First-principles data

compound	symmetry	system	theory	remark	top zone-centre optical mode [1/cm]
tetragonal AgIn2PSe2	I-4m2, #119	+1% biaxial strain in the (001) plane	optPBE-vdW	without LO-TO splitting	288
Mg2CdZnTe4	P-4m2	+3% biaxial strain in the (110) plane, other dimensions held	PBEsol	without LO-TO splitting	270
tetragonal Sn4GeTe5	I4, #79	-	r2SCAN	without LO-TO splitting	144
RbReCl6	R-3	-	r2SCAN	without LO-TO splitting	372
rhombohedral LaGaO3	R-3c	+2.4% uniaxial strain along [1-100]	r2SCAN	without LO-TO splitting	705
monoclinic CaZn2PBr3	Pm, #6	-	r2SCAN	without LO-TO splitting	376
TiTa2Mo3	P4/mmm	-	PET-OMAD-S (machine-learned potential)	without LO-TO splitting	267
trigonal MgBeSbH	P3m1, #156	-	MACE-MPA-0 (machine-learned potential)	without LO-TO splitting	1634
Hf3SnO8	I-42m	+3.6% biaxial strain in the (001) plane	r2SCAN+D3(BJ)-ATM	without LO-TO splitting	675
monoclinic Ge4Si3C	Pm, #6	-1.2% biaxial strain in the (100) plane	PBEsol	without LO-TO splitting	596
trigonal indium aluminum antimonide (InAl3Sb4)	P3m1, #156	-	rev-vdW-DF2	without LO-TO splitting	314
hexagonal MgGeTe2	P6_3mc, #186	-	rVV10	without LO-TO splitting	267
Al4CO4	Cmc21	-	PBEsol	without LO-TO splitting	892
paraelectric BaAl2O4	-	-	HSE06	without LO-TO splitting	974
B2PSb	I-42d	-	PET-OMAD-S (machine-learned potential)	without LO-TO splitting	741
In4GaP4As	I-4m2	at 2 GPa	GFN1-xTB (tight binding)	without LO-TO splitting	378